Ta2NbAsO10 in Amm2, biaxial ε∥ = +1.5%, (001) plane | HSE06@PBE | calculated lowest direct band-gap energy E_dir: 4.808 eV
Li4OS in P-43m | PBEsol+D3(BJ) | ΔHf: -1.4 eV per atom